Sr13Si14O in C2/m, no. 12
functional: DFT (r2SCAN)
per-atom electron population of the occupied Si(3p) states: 3.5
Si 3p-band center vs. E_F (occupied states): -2.80 eV
per-atom electron population of the occupied O(2p) states: 5.4
O 2p-band center vs. E_F (occupied states): -4.09 eV

TiCuBaS3 in Cmcm, no. 63
functional: DFT (r2SCAN)
C11: 129 GPa
C12: 46.1 GPa
C13: 34.5 GPa
C22: 106 GPa
C23: 36.5 GPa
C33: 148 GPa